Mg2Zn2STe3 (Pmm2) (at the lattice parameters of Mg2Cd2STe3) was studied in PBEsol, where its calculated minimum direct band gap equals 0.985 eV. YHfAu2Ge2 (P-3m1) was studied in PBEsol (remark: without LO-TO splitting), where its highest-frequency Γ mode without LO–TO splitting equals 214 cm-1. Within r2SCAN, PbSe2 (lead diselenide) (I4/mcm) ([100] axis strained uniaxially by -0.75%) is found to have a strain energy of 0.114 meV/atom and a σ_uniaxial (tensile > 0) of -0.195 GPa. BaMg3La2 (P4/mmm) was studied in MS0, where its density of electronic states g(E) within roughly 0.4 eV on either side of the Fermi level equals 0.931 states/eV per atom. TiN (titanium nitride) (P-6m2) was studied in LDA (remark: without LO-TO splitting), where its highest-frequency Γ mode without LO–TO splitting equals 545 cm-1. K2CdSnBr6 (R3) was studied in PET-MAD-S 1.6 (machine-learned potential) (remark: without LO-TO splitting), where its highest-frequency Γ mode without LO–TO splitting equals 159 cm-1. Ga5AlSb6 (P3m1) was studied in LDA, where its calculated minimum direct band gap equals 0.189 eV. ordered Ga0.5Al0.5N (R-3m) (under an applied pressure of 3 GPa) was studied in r2SCAN (remark: without LO-TO splitting), where its highest-frequency Γ mode without LO–TO splitting equals 795 cm-1. Within HSE06, Mo2RuNi (Cmmm) is found to have a volume of 13.6 Å^3/atom. Ga4CN2O (I-42m) (on the lattice of Al4CN2O) was studied in B1WC, where its calculated band gap Eg equals 3.23 eV. Pb2CdS3 (Immm) was studied in rVV10+SOC, where its formation energy from the elements equals -0.59 eV/atom. Mg2HgZn2Se5 (I-4m2) (under an applied pressure of 1.5 GPa) was studied in MN15-L, where its calculated band gap Eg equals 1.72 eV. Ca4Zn4S5Se3 (P3m1) was studied in r2SCAN, where its harmonic mean of the directional hole effective masses equals 0.587 mₑ. Within r2SCAN+D3(BJ), ZnCdAlGa3O8 (P-1) is found to have a volume of 10.5 Å^3/atom. Ta3TiCN3 (P4mm) was studied in PET-OMAD-S (machine-learned potential), where its elastic tensor component C44 equals 98.14 GPa, its νH equals 0.299, its polycrystalline longitudinal sound velocity equals 6.045 km/s, its polycrystalline transverse sound velocity equals 3.235 km/s and its elastic-constant Debye temperature TD equals 493.6 K. Within WC, La2CaAl (P4/mmm) is found to have a density of electronic states g(E) within roughly 0.2 eV on either side of the Fermi level of 1.574 states/eV per atom and a mean Fermi speed of 2.296 10⁵ m/s.